We ran HSE06 on r2SCAN geometries on an O atom (bonded to 4 Zn; 3.25 Å from the defect) at an O vacancy with one H 2.6 Å away (charge -1; as H on metal; the missing O was bonded to 2 In and 2 Zn; the metals nearest to the vacant site are In at 1.6 Å, In at 1.9 Å, Zn at 2.6 Å, Zn at 2.7 Å and Zn at 2.9 Å) in amorphous oxide with a metal composition of In:Ga:Zn = 5:1:6 (remark: such values missed their lab check; a learned potential made the glass; it may ionize in a larger cell; metals trap two of the electrons, and in HSE06 such forms are almost never as stable as charge +1) and found that its NQCC C_Q for ¹⁷O is 2.12 MHz. When a vacuum-separated Hf0.5Zr0.5O2 (001) slab containing 6 cation layers and constructed from the monoclinic structure (space group P21/c) (Hf and Zr in alternate planes, 2×1 cell, bare, doped with 1 La for Hf and 1 interstitial H per 53 Å² cell, dopants in the middle layers) is calculated with PBEsol on r2SCAN+rVV10 geometries (remark: not checked against measurements), the dissolution energy of hexagonal La2O3 together with H2O (displaced host cations form monoclinic HfO2) is 0.324 eV per La. When a Ga atom (with a share of the trapped electrons; neighbours O at 1.82, 1.84 and 1.95 Å; nearest metal In at 2.60 Å; 1.47 Å from the defect) at an O vacancy with one H 3.2 Å away (charge -1; as H on metal; the missing O was bonded to 2 In, 1 Ga and 1 Zn; the metals nearest to the vacant site are Ga at 1.5 Å, In at 1.9 Å, In at 2.1 Å, Ga at 3.7 Å and In at 3.8 Å) in amorphous oxide with a metal composition of In:Ga:Zn = 4:1:1 is calculated with r2SCAN (remark: a learned potential made the glass; it may ionize in a larger cell; metals trap two of the electrons, and in HSE06 such forms are almost never as stable as charge +1; includes a lasting rearrangement of the glass), the ns(defect) − ns(no defect) within the same atom's sphere is 0.10. When an H atom (neighbours Ga at 1.60 Å (which has 3 O), In at 2.00 Å (4 O); nearest O at 2.51 and 2.65 Å) at an O vacancy holding one H (charge -1; as H on metal; the missing O was bonded to 2 In, 1 Ga and 1 Zn; nearest metals Ga at 2.1 Å, In at 2.2 Å, Zn at 2.2 Å, In at 2.4 Å and Zn at 3.2 Å) in amorphous In-Ga-Zn oxide (In:Ga:Zn = 1:3:2) is calculated with LAK on r2SCAN geometries (remark: such values missed their lab check, which had only other elements; a learned potential made the glass; it may ionize in a larger cell; metals trap two of the electrons, and in HSE06 such forms are almost never as stable as charge +1), the ²H quadrupole coupling C_Q (eQV_zz/h) is 0.087 MHz and the electric-field-gradient (EFG) asymmetry η is 0.16.